Computed values

low-density non-crystalline InGaZnO4 (mass density 5.24 g/cm³), Zn atom (bonded to 4 O; 3.72 Å from the defect) at an O vacancy (charge +2; the missing O was bonded to 2 Ga and 1 Zn; nearest metals Ga at 1.8 Å, Ga at 2.0 Å, Zn at 2.3 Å, Zn at 3.0 Å and Zn at 3.7 Å) by HSE06 on r2SCAN geometries (remark: such values missed their lab check; a learned potential made the glass; includes a lasting rearrangement of the glass) -> quadrupole coupling C_Q of ⁶⁷Zn -16.8 MHz